Q: What does ωB97M-V/SMD//B3LYP-D4 give for HO$_2$⁻ oxidation of the Si-Si bond in SiH$_3$-SiH$_3$, a cluster model of silicon, in water (1 M etchant, 2 extra explicit solvent waters, competing path to the lowest found, oxidation in multiple steps) (remark: this method missed its lab check)?
A: The maximum Gibbs energy rise from the reactants or any minimum to a later transition state at 25 °C is 58.5 kJ/mol.

Task: estimate the ωB97M-V/SMD//B3LYP-D4 result for the aqueous cleavage of the Si-O bond of Si(CH3)F2-OSiH3 (a cluster model of a low-k organosilicate) by HF2⁻ (3 further explicit waters, etchant at 1 mol/L, an alternative to the lowest path found, associative path) (remark: this method missed its lab check; the vibrations don't confirm a saddle).
Answer: maximum Gibbs energy rise from the reactants or any minimum to a later transition state at 25 °C 50.3 kJ/mol

Task: estimate the r2SCAN-D4/SMD//B3LYP-D4 result for the aqueous cleavage of the W-O bond of WO2(OH)-OWO2OH (a cluster model of WO3) by OH⁻ (1 further explicit water, etchant at 1 mol/L, hydrolysis) (remark: this method missed its lab check; the metal has fewer neighbors than in many solids, so may react far more easily than its film; the metal may hold too few waters; with so few waters the barrier may be far off; ωB97M-V's barriers on metals are below measured ones; forms with a further bridge, which can be much lower, were left out).
Answer: maximum Gibbs energy rise from the reactants or any minimum to a later transition state at 25 °C 24.2 kJ/mol and decadic logarithm of the Eyring–Polanyi rate per bond in s⁻¹ at 25 °C with etchant at 1 mol dm⁻³ 8.5

Q: What does ωB97M-V/SMD//B3LYP-D4 give for the aqueous cleavage of the Si-N bond of SiF3-N(SiH3)2 (a cluster model of silicon nitride) by NH2OH (by its O) (3 further explicit waters, etchant at 1 mol/L, associative path) (remark: this method missed its lab check; ωB97M-V's Si-N barriers are far below those from measured etch rates)?
A: The overall free-energy barrier ΔG‡ (25 °C, largest climb from the reactants or any earlier minimum, even an off-pathway one) is 58.3 kJ/mol and the log10 k$_{Eyring}$ (second order, per bond, k in L mol⁻¹ s⁻¹, dilute limit, 25 °C) is 6.2.

Q: What does ωB97M-V/SMD//B3LYP-D4 give for the aqueous oxidation of the Si-H bond of Si(OH)-H on an edge of a ten-atom cage cut from silicon and capped with H, as on a (100) face (a cluster model of silicon) by peracetic acid with HF (+3 explicit H2O, [preassociated etchant] = 1 M, stepwise oxidation) (remark: this method missed its lab check)?
A: The maximum Gibbs energy rise from the reactants or any minimum to a later transition state at 25 °C is 100.2 kJ/mol and the log₁₀(k$_{TST}$/s⁻¹) per bond (25 °C, [preassociated etchant] = 1 M) is -4.8.

Q: What does LC-ωPBE-D3(BJ)/SMD//B3LYP-D4 give for the aqueous oxidation of the Si-H bond of SiH(SiH3)2-H (a cluster model of silicon) by H2O2 (1 further explicit water, etchant at 1 mol/L, an alternative to the lowest path found, one-step oxidation) (remark: this method missed its lab check)?
A: The maximum Gibbs energy rise from the reactants or any minimum to a later transition state at 25 °C is 176.7 kJ/mol.

Task: estimate the ωB97M-V/C-PCM//B3LYP-D4 result for the aqueous cleavage of the Si-O bond of SiH(GeH3)2-OH (a cluster model of SiGe) by OH⁻ (3 further explicit waters, etchant at 1 mol/L, associative path) (remark: this method missed its lab check).
Answer: maximum Gibbs energy rise from the reactants or any minimum to a later transition state at 25 °C 51.7 kJ/mol and decadic logarithm of the Eyring–Polanyi rate per bond in s⁻¹ at 25 °C with etchant at 1 mol dm⁻³ 3.7

Q: What does LC-ωPBE-D3(BJ)/SMD//B3LYP-D4 give for the aqueous oxidation of the Ge-Ge bond of Ge(OH)3-GeH3 (a cluster model of germanium) by H2O2 with HF (3 further explicit waters, etchant at 1 mol/L, its parts already together, multistep oxidation) (remark: this method missed its lab check; B3LYP-D4 and ωB97M-V disagree, so the saddle may be misplaced; ωB97M-V's barriers for Ge and SiGe are far above those from measured etch rates)?
A: The maximum Gibbs energy rise from the reactants or any minimum to a later transition state at 25 °C is 166.8 kJ/mol and the log₁₀(k$_{TST}$/s⁻¹) per bond (25 °C, [preassociated etchant] = 1 M) is -16.4.